Calculated properties

1. bare Mo(110) versus methylated amorphous SiO2 (a model of SiOCH), with 2.8 Si-CH3 and 1.4 OH per nm², initial uptake of bis(ethylcyclopentadienyl)ruthenium after the inhibitor acetylacetone (enol) (100 Pa; a full layer wherever it stays), precursor at 10 Pa: transition-state theory on rev-vdW-DF2//r2SCAN+rVV10 (no better than guessing on published processes) (remark: this method missed its lab check on sticking probabilities; first steps on ideal surfaces, not a film's selectivity; one patch of a glass that a learned potential made; the limits are for a further step that takes 1 s or no time; the slab may have a lower form; this approach missed its lab check on selectivity; uptake on Mo(110) may be too high; uptake on SiOCH may be too high) lower limit of log10 of the uptake rate on Mo(110) over that on SiOCH (150 °C) -9.0, upper limit of log10 of the uptake rate on Mo(110) over that on SiOCH (150 °C) -6.0